First-principles data

rhombohedral Ba3Mo2O9 (space group R-3c, #167) / derived from HSE06, and from the study of self-trapping (r2SCAN, with the carrier's self-interaction removed), with any spin-orbit correction / calculated Eg (incl. any SOC shift) − STH level depth 2.09 eV
cubic Rb17Na6InAl8F48 (space group Fm-3m, #225) / derived from HSE06, and from the study of self-trapping (r2SCAN, with the carrier's self-interaction removed), with any spin-orbit correction / calculated Eg (incl. any SOC shift) − STH level depth 1.65 eV
orthorhombic Sr3GeO4(O2) (space group Cmc21, #36) / derived from HSE06, and from the study of self-trapping (r2SCAN+rVV10, with the carrier's self-interaction removed), with any spin-orbit correction / calculated Eg (incl. any SOC shift) − STH level depth 2.25 eV
K6Si2H5S4F (space group P1) / derived from HSE06, and from the study of self-trapping (r2SCAN, with the carrier's self-interaction removed), with any spin-orbit correction / calculated Eg (incl. any SOC shift) − STH level depth 1.07 eV
Mg3Zn12GeF32 (space group Cmmm) / derived from HSE06, and from the study of self-trapping (r2SCAN+rVV10, with the carrier's self-interaction removed), with any spin-orbit correction / calculated Eg (incl. any SOC shift) − STH level depth 1.33 eV
corundum-type Ga2O3 / derived from HSE06, and from the study of self-trapping (r2SCAN, with the carrier's self-interaction removed), with any spin-orbit correction / calculated Eg (incl. any SOC shift) − STH level depth 2.84 eV
monoclinic AlV3O9 (space group C2/c, #15) / derived from HSE06, and from the study of self-trapping (r2SCAN, with the carrier's self-interaction removed), with any spin-orbit correction / calculated Eg (incl. any SOC shift) − STH level depth 2.82 eV
tetragonal BaAl2Se4 (space group I-4, #82) / derived from HSE06, and from the study of self-trapping (r2SCAN+rVV10, with the carrier's self-interaction removed), with any spin-orbit correction / calculated Eg (incl. any SOC shift) − STH level depth 2.69 eV